DFT-PBEsol run on calcium fluoride CaF2 in Fm-3m, no. 225, diffusion of interstitial Ni, path: the lowest for long-range travel, charge +2 (remark: a rival form or path lies close; the supercell may bias an open shell's anisotropy; not checked against measurements) finished: minimum ∂Em/∂ε_biax over orientations, (001) plane, tensile strain positive = -118 meV/%, dE_m/dε for in-plane biaxial strain, (001) plane (ε > 0 in tension, max. over orientations) = -52 meV/%, minimum strain derivative of the migration barrier over orientations, uniaxial stress along [110] (tensile strain positive) = -107 meV/%, highest change in migration barrier per unit tensile strain over all orientations, uniaxial stress along [110] = 46 meV/%